At the transition-state theory on HSE06-D3(BJ)//r2SCAN+rVV10 level, the etch step (*O)SiF3 + CH3F(g) → *OCH3 + SiF4(g) (CH3F breaking the last Si-O back bond; once the site has reacted with 2 HF) on amorphous SiO$_{2}$ with 4.1 × 10¹⁴ F atoms/cm² (at the Si that starts bonded to F at 1.56, F at 1.57, F at 1.57 and O at 1.60 Å, whose 1.60 Å bond breaks, 1.45 nm² cell) (remark: r2SCAN+rVV10 missed its lab check on barriers; one patch of a glass that a learned potential made; one site of one small amorphous model; the surface is metastable, as it has a lower form) shows a log₁₀[r(1 Torr, 25 °C)/s⁻¹] for reaction from the gas phase (r per free site) of -45.3, a log₁₀[r(1 Torr, 250 °C)/s⁻¹] for reaction from the gas phase (r per free site) of -25.5, a log₁₀[r(1 Torr, 600 °C)/s⁻¹] for reaction from the gas phase (r per free site) of -14.7, a log10 of the rate constant in s⁻¹ for reaction from the adsorbed state at 25 °C of -40.5, a log10 of the rate constant in s⁻¹ for reaction from the adsorbed state at 250 °C of -18.8 and a log10 of the rate constant in s⁻¹ for reaction from the adsorbed state at 600 °C of -7.2.